Calculated properties

formula; theory; remark; rate per path of hopping along the step's foot (25 °C) [s⁻¹]; rate per path of hopping along the step's foot (100 °C) [s⁻¹]; rate per path of hopping along the step's foot (250 °C) [s⁻¹]; rate per path of hopping along the step's foot (400 °C) [s⁻¹]
Cu monomer at an A step (square microfacet) on Re(0001); transition-state theory on r2SCAN+rVV10; this method missed its lab check on barriers; 69; 11000; 3.6e+06; 8.9e+07
Co monomer at an A step (square microfacet) on Zr(0001); transition-state theory on PBEsol; "the same calculation in r2SCAN+rVV10 missed its lab check on barriers; functionals disagree on its spin"; 5.1; 1300; 680000; 2.2e+07